DFT (LDA) run on 2H-GaSb (10-10) surface, film thickness 7.5 Å (remark: doubtful: it includes the strain energy of another functional's geometry) finished: specific surface energy = 0.54 J m⁻²
DFT-PBE run on HgZnSe2 (11-20) surface in P3m1, trigonal, film thickness 6.2 Å (remark: doubtful: it includes the strain energy of another functional's geometry) finished: specific surface energy = 0.14 J m⁻²
PET-OMAD-S (machine-learned potential) run on β-Sn (110) surface, film thickness 4.2 Å finished: specific surface energy = 0.56 J m⁻²; vs experiment: Sn (I41/amd): mean surface energy 0.68 J/m² (at the melting point)
PET-OMat-S (machine-learned potential) run on Fe3Co (010) surface in Cmmm, orthorhombic, film thickness 5.9 Å finished: specific surface energy = 2.44 J m⁻²
DFT (r2SCAN) run on TaNbC2 (10-10) surface in R-3m, rhombohedral, film thickness 5.4 Å (remark: doubtful: it includes the strain energy of another functional's geometry) finished: specific surface energy = 3.36 J m⁻²
DFT-PBE run on ZrNb3C4 (11-20) surface in R-3m, rhombohedral, film thickness 6.4 Å finished: specific surface energy = 3.04 J m⁻²
PW91 run on NiAl (001) surface in P213, cubic, film thickness 9.3 Å finished: specific surface energy = 1.72 J m⁻²
DFT-PBEsol run on LaPd2Al2 (100) surface in P4/nmm, tetragonal, film thickness 8.8 Å finished: specific surface energy = 1.32 J m⁻²
EAM (force field) run on theta-Al2Cu (100) surface in I4/mcm, tetragonal, film thickness 11.9 Å finished: specific surface energy = 1.10 J m⁻²
rev-vdW-DF2 run on Pt2GeSi in Pmc21, (010) surface, 12.0 Å film finished: specific surface energy = 1.89 J m⁻²
DFT-PBE run on CsRbFCl (110) surface in P4mm, tetragonal, film thickness 6.3 Å finished: specific surface energy = 0.09 J m⁻²
AM05 run on rh-In2O3 (0001) surface, film thickness 9.7 Å (remark: doubtful: it includes the strain energy of another functional's geometry) finished: specific surface energy = 1.20 J m⁻²
optB86b-vdW run on FeNiSe2 (11-20) surface in P-3m1, trigonal, film thickness 5.4 Å (remark: doubtful: it includes the strain energy of another functional's geometry) finished: specific surface energy = 0.82 J m⁻²
DFT-PBEsol run on HfZr2N3 (10-10) surface in P-3m1, trigonal, film thickness 11.1 Å finished: specific surface energy = 2.79 J m⁻²
DFT (r2SCAN) run on TaAl (010) surface in Cmmm, orthorhombic, film thickness 6.3 Å (remark: doubtful: it includes the strain energy of another functional's geometry) finished: specific surface energy = 2.15 J m⁻²
rev-vdW-DF2 run on SiC2 (11-20) surface in P-3m1, trigonal, film thickness 8.7 Å (remark: doubtful: it includes the strain energy of another functional's geometry) finished: specific surface energy = 2.05 J m⁻²
DFT (r2SCAN) run on BaAl4 in I4/mmm, (100) surface, 6.8 Å film (remark: doubtful: it includes the strain energy of another functional's geometry) finished: specific surface energy = 0.87 J m⁻²
PET-OMat-S (machine-learned potential) run on BaTaS3 (10-10) surface in P63/mmc, hexagonal, film thickness 18.0 Å finished: specific surface energy = 0.16 J m⁻²
DFT-PBEsol run on AgAlO2 in Pna21, (010) surface, 10.3 Å film finished: specific surface energy = 1.43 J m⁻²
revPBE run on InGaAlAs3 in Cm, (010) surface, 4.1 Å film (remark: doubtful: it includes the strain energy of another functional's geometry) finished: specific surface energy = 0.38 J m⁻²
PET-MAD-S 1.6 (machine-learned potential) run on Fe2S3 in R-3c, (0001) surface, 9.1 Å film finished: specific surface energy = 1.46 J m⁻²
DFT-PBE run on rock-salt NbC (110) surface, film thickness 14.3 Å finished: specific surface energy = 2.99 J m⁻²; vs experiment: NbC (Fm-3m): mean surface energy 2.35 J/m²
PET-OMat-S (machine-learned potential) run on TaCo2Ag (110) surface in Fm-3m, cubic, film thickness 4.3 Å finished: specific surface energy = 1.72 J m⁻²
DFT-PBEsol run on A7 Sb (0001) surface, film thickness 14.7 Å finished: specific surface energy = 0.28 J m⁻²